Calculated properties

LiSb3O4Cl2 [Amm2, #38] by DFT (r2SCAN) → lowest optical phonon at the zone centre (negative if imaginary) 80.00 cm⁻¹, mean electronic relative permittivity 5.144, long-wavelength refractive index (mean over directions) 2.268
CaNiC [P42/mmc, #131] by SOGGA → lowest optical phonon at the zone centre (negative if imaginary) 100.4 cm⁻¹
YHgO6I [P312, #149] by r2SCAN+D3(BJ) → lowest optical phonon at the zone centre (negative if imaginary) -37.74 cm⁻¹, mean electronic relative permittivity 4.038, long-wavelength refractive index (mean over directions) 2.010, birefringence (extraordinary less ordinary index) -0.144
CdGaAsSe [R3m] by DFT (LDA) → lowest optical phonon at the zone centre (negative if imaginary) 40.94 cm⁻¹
Cd2Pb2SeS3 [C2, #5] by PET-MAD-S 1.6 (machine-learned potential) → lowest optical phonon at the zone centre (negative if imaginary) 17.97 cm⁻¹
Ca2SF2 [P-3m1, #164] by vdW-DF2 → lowest optical phonon at the zone centre (negative if imaginary) 148.9 cm⁻¹
MoZn3 [Pmm2, #25] by PET-OMAD-S (machine-learned potential) → lowest optical phonon at the zone centre (negative if imaginary) 90.39 cm⁻¹
BaNi3 [R-3m, #166], -2% uniaxial strain along [0001] by DFT-PBEsol → lowest optical phonon at the zone centre (negative if imaginary) 49.56 cm⁻¹
NaSe [P-1, #2] by DFT-PBEsol → lowest optical phonon at the zone centre (negative if imaginary) 88.19 cm⁻¹
IBr [Cmcm, #63], on the lattice of ICl by rVV10 (remark: doubtful: it relaxed to a cell whose proportions differ from the given one's by over 8%) → lowest optical phonon at the zone centre (negative if imaginary) 43.33 cm⁻¹
LiY4Zn2Al [R-3m] by DFT-PBEsol → lowest optical phonon at the zone centre (negative if imaginary) 80.29 cm⁻¹, resistivity from phonons at 300 K (in the basal plane) 92.27 μΩ cm, resistivity from phonons at 300 K (along c) 100.6 μΩ cm, electron-phonon coupling constant λ 0.447, electrons' mean free path at 300 K 2.272 nm
Sn3Ge8Pb [P3m1, #156], -0.75% biaxial strain in the (11-20) plane by MACE-MPA-0 (machine-learned potential) → lowest optical phonon at the zone centre (negative if imaginary) 27.33 cm⁻¹